Compound; Symmetry; Case; Method; Remark; Result; experimental value
Al5GaAs3I3; Cm; -; PBEsol+D3(BJ); doubtful: it includes the strain energy of another functional's geometry; formation energy per atom -0.19 eV atom⁻¹; -
InSbSeTe2; No. 160; free-standing 2D crystal, thickness 1 layer; MACE-MPA-0+D3(BJ) (machine-learned potential); -; cleavage energy Ecl 0.47 J m⁻²; -
AlGeNa; No. 129; (100) face, film thickness 4.2 Å; RPBE; doubtful: the gap is so narrow that the bands may be crossed or inverted; theoretical VBM–CBM gap 0.10 eV; -
zinc-blende SeZn; No. 216; (110) face, film thickness 6.0 Å; TPSS; -; theoretical VBM–CBM gap 2.18 eV; bulk SeZn (F-43m): band gap 2.69 eV (direct)
LiTi2O4; I41/amd; neutral Ti vacancy, 28-atom cell, from the pure elements; DFT (PBEsol); -; formation energy E_f 3.49 eV; -
Pb3S2Se; P-1; neutral Se-on-Pb antisite (next to 5 S and 1 Se), 36-atom cell; r2SCAN meta-GGA; doubtful: the moment doesn't fit the electron count, so bands are partly filled on this k-mesh; "M_tot per cell 1 Bohr magnetons; largest atomic spin magnetic moment 0.261 Bohr magnetons"; -
RuIr; R-3m; -; DFT (PBEsol); -; formation energy per atom -0.01 eV atom⁻¹; -
C15 Fe2Lu; No. 227; Ni(Fe), on 1 of 16 sublattice sites; DFT (PBE); -; substitutional energy -0.48 eV; -
Au2CuSn; No. 99; -; DFT (PBEsol); -; "unit-cell parameter a 3.515 angstrom; lattice parameter c 5.593 angstrom; density 13.85 g/cc; ⟨dNN⟩ 2.682 angstrom; average distance between Cu and its 10 nearest neighbours 2.824 angstrom"; -
Ag9AuBiIn; No. 38; -; DFT (PBE); doubtful: it includes the strain energy of another functional's geometry; formation energy per atom 0.00 eV atom⁻¹; -
bcc W; -; (110) face, film thickness 4.5 Å; DFT (PBE); -; surface energy σ 3.11 J m⁻²; W (Im-3m): mean surface energy 2.9 J/m² (crystal-vapour)
GaInP2; No. 156; (11-20) face, film thickness 6.0 Å; PBEsol+D3; -; theoretical smallest valence-to-conduction band gap at the same k-point 1.323 eV; bulk Ga0.5In0.5P (alloy, F-43m): band gap 1.9 eV (298 K, direct, random alloy (disordered Ga/In))